DFT results

compound	symmetry	system	theory	remark	result
samarium oxide	P-3m1	evaluated at temperature T = 600 K	r2SCAN meta-GGA	-	frequency below which heat is carried (50%) 70 cm-1; frequency below which heat is carried (90%) 361 cm-1
LaY2TaO7	Cmcm	evaluated at temperature T = 600 K	r2SCAN meta-GGA	-	frequency below which heat is carried in 100 nm grains (50%) 76 cm-1; frequency below which heat is carried in 100 nm grains (90%) 344 cm-1
Mg2FeSbO6	R3	-	r²SCAN+U	-	net moment 0.00 μB/atom
Sr2IrNbO6	C2/m	-	r2SCAN meta-GGA	-	static permittivity 22.1
BaAl2S4	I422	at 300 K	r²SCAN+rVV10	-	lattice thermal conductivity (a) 2.5 W/(m K); lattice thermal conductivity (b) 2.5 W/(m K); lattice thermal conductivity (c) 9.9 W/(m K)
PdAu2O4	P4/ncc	-	r2SCAN meta-GGA	-	vibrational free energy (50 K) 64 meV/atom; vibrational free energy (100 K) 62 meV/atom; vibrational free energy (200 K) 51 meV/atom; vibrational free energy (298 K) 32 meV/atom; vibrational free energy (600 K) -61 meV/atom; vibrational free energy (1000 K) -241 meV/atom
potassium tetrafluoroaurate	I4/mcm	holes	r²SCAN with spin–orbit coupling	The holes are so heavy that they may hop rather than move in bands, which the calculation assumes	highest power factor over relaxation time (300 K) 14 ×10¹⁰ W/(m K² s); highest power factor over relaxation time (600 K) 12 ×10¹⁰ W/(m K² s); highest power factor over relaxation time (900 K) 9.1 ×10¹⁰ W/(m K² s)
MgCdTe2	P3m1	-	r2SCAN meta-GGA	-	Frohlich binding (hole) 26 meV; Frohlich binding (electron) 11 meV